Calculated properties

At the LDA level, substitutional Cd on the In site in InAsS (P2₁/m) (1/8 substitution) (remark: doubtful) shows a substitution energy of 0.37 eV.

According to optB88-vdW, the (10-10) surface of SnGe (P63/mmc) (11.2 Å film, hydrogen-capped) has an electron affinity of 3.93 eV.

At the PET-OMat-S (machine-learned potential) level, substitutional Cd on the Bi site (site 2 of 2) in Ge₂Bi₂Te₅ (R3m) (1/8 substitution) (remark: doubtful: it includes the strain energy of another functional's geometry) shows a substitution energy of -0.26 eV.

At the r2SCAN level, substitutional Mg on the Sc site (next to 9 Ag and 1 Au) in Sc₂AuAg₃ (P4mm) (1/8 substitution) shows a density of states within about 0.4 eV of the Fermi level of 0.408 states/eV per atom.

At the PBEsol level, substitutional Br on the O site (next to 3 V) in CaV₂O₅ (P2₁/m) (1/20 substitution) shows a calculated gap between filled and empty levels of 0.164 eV.

According to r2SCAN, a (100) film of Mn2Ga5 (about 9 Å thick, with Sn for the outermost Ga) has a density of states within about 0.2 eV of the Fermi level of 0.423 states/eV per atom, a spin polarisation near the Fermi level of -20.73 % and a largest spin moment on one atom of 3.872 μB.

According to rVV10, neutral Pt on the Ti site in TiPt₂S₂Se₄ (P3̄m1) (periodic cell with 36 atoms) (remark: doubtful: the average over energy may be far from the value at the Fermi level itself, and can even change the other way) has a density of states within about 0.4 eV of the Fermi level of 0.328 states/eV per atom.

At the BEEF-vdW level, a neutral H interstitial defect in Si (P222₁) (periodic cell with 72 atoms) (remark: doubtful) shows a calculated widest gap near the Fermi level of 0.422 eV. In experiments on undoped Si (phase not stated), the band gap is 1.12 eV (298 K, indirect, bulk).

At the PBEsol level, the (010) surface plane of Pd₃NiZn₂ (Cmmm) (thickness t = 19.0 Å) shows a work function of 4.91 eV.

At the HSE06 level, neutral Mg on the La site in MgLa₂YO (P4/mmm) (30 atoms per supercell, pure elements as reference) (remark: doubtful: it includes the strain energy of another functional's geometry) shows a formation energy of 1.06 eV.

At the HSE06 level, Rb₂PdH₄ (I4/mmm) (remark: doubtful) shows a hole mass (harmonic mean over directions) of 8.127 m_e.

According to PET-OMat-S (machine-learned potential), Cu₂CdSiS₂Te₂ (Fmm2) has a formation energy of -0.30 eV per atom.